DFT results

Hf₂Ti₂VN₅ (hafnium titanium vanadium nitride) [R-3m], neutral vanadium vacancy (Vac_V), 40-atom simulation cell, with respect to the elemental phases / PET-OMAD-S (machine-learned potential) / defect formation energy: 1.85 eV
CsRb4F5 [C2/m], neutral F vacancy (next to 1 Cs and 5 Rb), 30-atom cell, from the pure elements / DFT-PBEsol / defect formation energy: 6.01 eV
Hf-Cr-Co compound HfCrCo [Amm2], neutral chromium vacancy (V_Cr) (next to 2 Co, 4 Cr and 6 Hf), 36-atom simulation cell, with respect to the elemental phases / r2SCAN+rVV10 (remark: doubtful: it includes the strain energy of another functional's geometry) / defect formation energy: 2.71 eV
Ti₃Ni₃Ge₂Si [P-62m], neutral silicon-on-germanium antisite defect (Si_Ge), 27-atom simulation cell, with respect to the elemental phases / r2SCAN-L (remark: doubtful: it includes the strain energy of another functional's geometry) / defect formation energy: -0.43 eV
Mg-Y compound Mg₂Y₃ [P4/mmm], neutral yttrium self-interstitial (Yᵢ), 40-atom supercell, Y-rich conditions / MS0 (remark: doubtful: it includes the strain energy of another functional's geometry) / defect formation energy: 2.73 eV
Rh-Zn compound RhZn₁₅ [P312], neutral carbon in an interstitial position (Cᵢ), 48-atom supercell, Rh-rich conditions / DFT-HSE06 (remark: doubtful: it includes the strain energy of another functional's geometry) / defect formation energy: 3.60 eV
Sc2ZrIr9 [P4/mmm], neutral Ir vacancy (site 1 of 4), 24-atom cell, from the pure elements / r2SCAN+SOC / defect formation energy: 2.41 eV
CaCoOS [Cmc2₁], neutral cobalt self-interstitial (Coᵢ), 32-atom simulation cell, with respect to the elemental phases / DFT-HSE06 / defect formation energy: 2.15 eV
La₄PoTe₃ [Pm-3m], neutral lanthanum vacancy (V_La) (next to 6 Te), 32-atom simulation cell, with respect to the elemental phases / r2SCAN+SOC (remark: doubtful: it includes the strain energy of another functional's geometry) / defect formation energy: 1.64 eV
HfTiGe2O8 [Imm2], neutral Ti-on-Ge antisite (site 2 of 2), 24-atom cell, from the pure elements / MACE-MPA-0 (machine-learned potential) / defect formation energy: -4.43 eV
CuN3C3H4Cl [P-1], neutral C interstitial, 24-atom cell, from the pure elements / PET-OMat-S+D3(BJ) (machine-learned potential) / defect formation energy: 3.50 eV
Mo4Cr [I4/m], neutral Mo vacancy, 25-atom cell, Mo-rich / DFT (LDA) (remark: doubtful: it includes the strain energy of another functional's geometry) / defect formation energy: 3.33 eV